TlGeCl3 [P2_1/m, no. 11]
functional: r2SCAN+rVV10
remark: with a line 86% as strong at 319 cm⁻¹
frequency of the most intense Raman mode in the 120–400 cm⁻¹ range: 247 cm⁻¹